First-principles data

Q: What does DFT (LDA) give for Fe₃NiO₄ [Pmmm]?
A: The density of states N(E) averaged over approximately EF ± 0.2 eV is 0.847 states/eV per atom, the near-EF spin polarization is -60.38 % and the largest on-site spin moment is 3.642 μ_B.

Task: estimate the PBE+D3 result for Si₂CGe [Pmn2₁].
Answer: density of states N(E) averaged over approximately EF ± 0.2 eV 0.129 states/eV per atom

Q: What does DFT (LDA) give for CdPbSe2 [P4/mmm]?
A: The density of states N(E) averaged over approximately EF ± 0.2 eV is 0.169 states/eV per atom, the G_Hill is 31.45 GPa, the aggregate Young's modulus Y (VRH) is 81.18 GPa, the stiffness matrix element C11 is 105.5 GPa, the stiffness matrix element C12 is 62.01 GPa and the stiffness matrix element C13 is 26.00 GPa.

Task: estimate the DFT-PBE result for Sb₂Ga₃As₅ [Cm] (remark: doubtful: the cells may differ in a second way, such as a distortion that only some of them made, so their differences needn't come from the stated change).
Answer: density of states N(E) averaged over approximately EF ± 0.2 eV 0.250 states/eV per atom

Task: estimate the PBE+D3(BJ) result for NbWS₃Te [P3m1] (-1.5% biaxial strain in the (0001) plane).
Answer: density of states N(E) averaged over approximately EF ± 0.2 eV 0.462 states/eV per atom, energy difference ΔE with respect to the unstrained lattice 4.007 meV per atom and average in-plane stress (tensile positive) -2.880 GPa

Task: estimate the DFT-PBE result for Lu₃Sc₅Se [P-62m].
Answer: density of states N(E) averaged over approximately EF ± 0.2 eV 1.255 states/eV per atom

Task: estimate the DFT-PBE result for W₂MoGeSi₅ [Cm] (-3% uniaxial strain along [010]).
Answer: density of states N(E) averaged over approximately EF ± 0.2 eV 0.112 states/eV per atom, energy difference ΔE with respect to the unstrained lattice 17.48 meV per atom and uniaxial stress (tension positive) -13.61 GPa

Q: What does LDA (VWN) give for boron nitride (BN) [P-6m2] (started as WC type)?
A: The density of states N(E) averaged over approximately EF ± 0.2 eV is 0.218 states/eV per atom and the avg. Fermi velocity vF is 8.631 10⁵ m/s.

Q: What does DFT-PBEsol give for LiCuAsCl [Pmmn]?
A: The density of states N(E) averaged over approximately EF ± 0.2 eV is 0.218 states/eV per atom.

Task: estimate the DFT-PBE result for SbVF₈ [C2/m] (remark: doubtful).
Answer: density of states N(E) averaged over approximately EF ± 0.2 eV 0.109 states/eV per atom and near-EF spin polarization 5.82 %

Task: estimate the DFT-PBE result for Si₅C₄Ge [Cm] (+1% uniaxial strain along [100], other dimensions held).
Answer: density of states N(E) averaged over approximately EF ± 0.2 eV 0.100 states/eV per atom, energy difference ΔE with respect to the unstrained lattice 1.424 meV per atom and uniaxial stress (tension positive) 3.646 GPa

Q: What does PBE+D3(BJ) give for GaSbSeTe2 [R3m]?
A: The density of states N(E) averaged over approximately EF ± 0.2 eV is 0.184 states/eV per atom.

Task: estimate the DFT (LDA) result for rutile vanadium dioxide (-2.4% uniaxial strain along [001]).
Answer: density of states N(E) averaged over approximately EF ± 0.2 eV 0.708 states/eV per atom, near-EF spin polarization 38.86 % and largest on-site spin moment 0.610 μ_B

Q: What does PBE+D3(BJ) give for moncheite (platinum ditelluride)?
A: The density of states N(E) averaged over approximately EF ± 0.2 eV is 0.439 states/eV per atom, the G_Hill is 42.59 GPa, the aggregate Young's modulus Y (VRH) is 106.8 GPa, the stiffness matrix element C11 is 165.8 GPa, the stiffness matrix element C12 is 53.43 GPa and the stiffness matrix element C13 is 45.89 GPa.

Task: estimate the DFT-PBEsol result for a freestanding sheet of MoReS₂Se₂.
Answer: density of states N(E) averaged over approximately EF ± 0.2 eV 0.528 states/eV per atom

Task: estimate the TPSS result for Mg2Cu3O5 [I-4m2].
Answer: density of states N(E) averaged over approximately EF ± 0.2 eV 0.691 states/eV per atom, near-EF spin polarization -35.96 % and largest on-site spin moment 0.385 μ_B

Q: What does WC give for LuIn2Ga [P4/mmm] (+1.6% uniaxial strain along [100], other dimensions held)?
A: The density of states N(E) averaged over approximately EF ± 0.2 eV is 0.395 states/eV per atom and the avg. Fermi velocity vF is 7.529 10⁵ m/s.

Q: What does rSCAN give for cubic perovskite lanthanum titanium trioxide (at 3 GPa)?
A: The density of states N(E) averaged over approximately EF ± 0.2 eV is 0.390 states/eV per atom.

Q: What does DFT-PBEsol give for ZnSn3S4 [R-3m]?
A: The density of states N(E) averaged over approximately EF ± 0.2 eV is 0.048 states/eV per atom.

Task: estimate the rSCAN result for Nb₄CP₃ [Pmmm].
Answer: density of states N(E) averaged over approximately EF ± 0.2 eV 0.548 states/eV per atom

Task: estimate the DFT (LDA) result for CoNi2Si6 [Immm] (-1.5% biaxial strain in the (001) plane, other dimensions held).
Answer: density of states N(E) averaged over approximately EF ± 0.2 eV 0.129 states/eV per atom, energy difference ΔE with respect to the unstrained lattice 8.164 meV per atom and average in-plane stress (tensile positive) -7.077 GPa

Q: What does DFT-r2SCAN give for ScTiN₂ [P4/mmm] (at 10 GPa)?
A: The density of states N(E) averaged over approximately EF ± 0.2 eV is 0.272 states/eV per atom and the avg. Fermi velocity vF is 6.863 10⁵ m/s.

Q: What does RPBE give for BaZrSb₆ [C2/m] (-2.4% biaxial strain in the (001) plane)?
A: The density of states N(E) averaged over approximately EF ± 0.2 eV is 0.322 states/eV per atom.

Q: What does SCAN give for AlBP₂ [Pmma]?
A: The density of states N(E) averaged over approximately EF ± 0.2 eV is 0.024 states/eV per atom.

Task: estimate the DFT (LDA) result for gamma-titanium aluminide [P4/mmm].
Answer: density of states N(E) averaged over approximately EF ± 0.2 eV 0.869 states/eV per atom, avg. Fermi velocity vF 3.837 10⁵ m/s and energy relative to the CuPt-type phase -238.9 meV per atom

Task: estimate the DFT-r2SCAN result for barium iron niobate (Ba₂FeNbO₆) [P4/mmm] (started as P4/mmm) (remark: not the ground state).
Answer: density of states N(E) averaged over approximately EF ± 0.2 eV 0.141 states/eV per atom, near-EF spin polarization -52.15 % and largest on-site spin moment 3.801 μ_B

Task: estimate the DFT-PBEsol result for IrCoAl₂ [P4/mmm] (+1.2% uniaxial strain along [001]).
Answer: density of states N(E) averaged over approximately EF ± 0.2 eV 0.349 states/eV per atom, near-EF spin polarization 14.39 %, largest on-site spin moment 0.173 μ_B, energy difference ΔE with respect to the unstrained lattice 1.544 meV per atom and uniaxial stress (tension positive) 3.272 GPa

Q: What does optB88-vdW give for antifluorite magnesium stannide [Fm-3m]?
A: The density of states N(E) averaged over approximately EF ± 0.2 eV is 0.076 states/eV per atom.

Task: estimate the DFT-PBEsol result for a sheet of HfZrSe2Te2 (-1.5% biaxial strain in its plane).
Answer: density of states N(E) averaged over approximately EF ± 0.2 eV 0.263 states/eV per atom, energy difference ΔE with respect to the unstrained lattice 3.366 meV per atom and avg. in-plane σ2D (tension > 0) -0.876 N/m

Task: estimate the PBE+D3(BJ) result for zeta′-Au₅Sn.
Answer: density of states N(E) averaged over approximately EF ± 0.2 eV 0.280 states/eV per atom

Task: estimate the DFT-PBE result for NbTi₃Ge₄ [Pmmm].
Answer: density of states N(E) averaged over approximately EF ± 0.2 eV 0.576 states/eV per atom

Task: estimate the DFT-r2SCAN result for Rh₆PbGe [P-6m2].
Answer: density of states N(E) averaged over approximately EF ± 0.2 eV 0.792 states/eV per atom